First-principles data

* Cd₂HgMgS₄ (Pmm2): hybrid DFT (HSE06) density ρ 4.827 g/cc, ⟨d_NN⟩ 2.502 Å, unit-cell edge length a 4.134 Å, cell length b 8.238 Å, c-axis length 5.838 Å, mean Mg-site bond distance (CN = 4) 2.461 Å
* CdTiTeO₆ (P312): hybrid DFT (HSE06) density ρ 5.734 g/cc, ⟨d_NN⟩ 1.969 Å, unit-cell edge length a 5.145 Å, c-axis length 4.849 Å, mean Ti-site bond distance (CN = 6) 1.957 Å
* NaFeO₃ (R3̄c): DFT (PBEsol) (remark: not the ground state) density ρ 4.461 g/cc, ⟨d_NN⟩ 1.916 Å, unit-cell edge length a 5.144 Å, c-axis length 12.36 Å, mean Fe-site bond distance (CN = 6) 1.844 Å
* Au₂CuIn (I4/mmm): DFT (r2SCAN) density ρ 14.00 g/cc, ⟨d_NN⟩ 2.842 Å, unit-cell edge length a 4.226 Å, c-axis length 7.600 Å, mean Au-site bond distance (CN = 12) 2.891 Å